Simulation summary

At the MACE-MPA-0 (machine-learned potential) level, Yb$_{3}$LuCo$_{8}$ in P$\bar{4}$m2 shows a bulk modulus of 101 GPa.
According to GGA-PBEsol, Zn2HfO4 in C2/m (+1% biaxial strain in the (010) plane) (remark: without LO-TO splitting) has a highest zone-center phonon of 710 cm-1.
According to r²SCAN, K$_{2}$SrMg$_{2}$S$_{4}$ in C2/m has a formation energy of -1.75 eV/atom.
According to r²SCAN, MgZnSe$_{2}$ in R3m has a volume of 24.4 Å³/atom.